AlLaH6 (R-3) / DFT (r2SCAN) / magnetic moment per atom 0.0 Bohr magnetons per atom
Al3GaO6 (R3) / time-dependent LDA / TDDFT principal electron energy-loss peak position 24.8 eV
K2MgFeF6 (Immm) / r²SCAN+U (remark: the magnetic order is undecided) / highest magnetic moment on any atom 3.49 μ_B / magnetisation μ_0M 0.00 T / E(lowest non-FM order) − E(FM) 0.0 meV per magnetic atom
CuTmLiF6 (P312) / DFT (r2SCAN) (remark: 4f moments left out; the magnetic order is undecided) / highest magnetic moment on any atom 0.79 μ_B / magnetisation μ_0M 0.11 T / E(lowest non-FM order) − E(FM) 0.0 meV per magnetic atom
Ti3Y2O9 (Pna21) / DFT (r2SCAN) / volume 12 A^3/atom
filled skutterudite Ru4CeP12, non-spin-polarized / DFT (r2SCAN) / volume 15 A^3/atom
Sc2Rh6P (Fm-3m) / r²SCAN, for the best-conducting or the mean polarisation / first plasmon energy E_p (best-conducting or mean polarisation) 10.48 eV
OsTcWSc (F-43m) / r²SCAN, harmonic / frequency of the lowest-lying optic mode at the Brillouin-zone centre (r²SCAN, imaginary taken as negative) 149 cm^-1 / r2SCAN frequency of the highest-lying Γ phonon before the LO-TO correction 297 cm^-1 / lowest wavenumber of the cell-doubling phonons calculated with r2SCAN (negative if imaginary) 115 cm^-1 / largest imaginary phonon frequency (r2SCAN, given as negative, 0 if none) 0 cm^-1 / maximum phonon frequency (r2SCAN) 329 cm^-1 / mode-averaged phonon frequency ω_avg from the r2SCAN meta-GGA 195 cm^-1